Computed values

GaS, free-standing 2D crystal, uniaxially strained in-plane by +1.6%, normal to a shortest lattice vector by PET-OMat-S (machine-learned potential) -> energy relative to the unstrained cell 1.686 meV/atom, uniaxial stress, positive in tension 1.161 N/m
TaNbO₅ in P2₁/m, +3% biaxial strain parallel to (001) by PET-OMAD-S (machine-learned potential) -> energy relative to the unstrained cell 30.48 meV/atom, mean in-plane stress, positive in tension 11.81 GPa
LiNiO₆Cl in P312, -1% biaxial strain parallel to (11-20) by PET-MAD-S 1.6 (machine-learned potential) -> energy relative to the unstrained cell 1.170 meV/atom, mean in-plane stress, positive in tension -2.050 GPa
alpha-Si₃N₄, -3% uniaxial deformation along [1-100], cell otherwise fixed by SevenNet-0 (machine-learned potential) -> energy relative to the unstrained cell 11.96 meV/atom, uniaxial stress, positive in tension -12.05 GPa
W₃Ta₃PtAg in Pmmm, (001) plane strained biaxially by -2.25%, remaining dimensions unchanged by EAM (force field) (remark: doubtful: it relaxed to a cell whose proportions differ from the given one's by over 8%) -> energy relative to the unstrained cell 27.39 meV/atom, mean in-plane stress, positive in tension -11.96 GPa
SrTiO3 in P4/mbm, +1.6% biaxial strain in the (110) plane, other dimensions held by PET-OMAD-S+D3(BJ) (machine-learned potential) -> energy relative to the unstrained cell 7.919 meV/atom, mean in-plane stress, positive in tension 6.564 GPa
GeSnSe₄, free-standing 2D crystal, biaxial strain ε_∥ = +0.8% by PET-OMAD-S (machine-learned potential) -> energy relative to the unstrained cell 1.367 meV/atom, mean in-plane stress, positive in tension 0.681 N/m
rutile MgF₂, +1% biaxial strain parallel to (001) by GGA-PBE -> energy relative to the unstrained cell 0.849 meV/atom, mean in-plane stress, positive in tension 1.694 GPa